First-principles data

With HSE06, we obtain for O-vacancy defect near the interface between Al2O3 and GaN(0001) (3.1 Å from the Ga-face GaN (0001) interface (interface 1) into the amorphous Al2O3, bonded to 3 Al) (remark: one site in one model; a metastable level; this method missed its lab check) a defect transition level (+1/0) above E_V of GaN of 2.47 eV, a conduction band minimum of GaN minus the (+1/0) charge transition level of 0.74 eV, a trap energy E_T − E_V for the +1/0 transition, with respect to the a-Al2O3 valence band of 3.22 eV and an E_C − E_t (+1/0, a-Al2O3) of 2.22 eV.
Calculations on an N vacancy near the interface of SiO2 on the polar faces of GaN (1.3 Å into the GaN from interface 1, the Ga face, (0001), of GaN against SiO2) with TASK (remark: one site in one model; one charge is only metastable; the defect moves or rebonds away from this site; includes a wider rearrangement of the stack; the same calculation in HSE06 missed its lab check) yield a defect transition level (-1/-2) above E_V of GaN of 3.72 eV and a defect transition level (-1/-3) above E_V of GaN of 3.73 eV.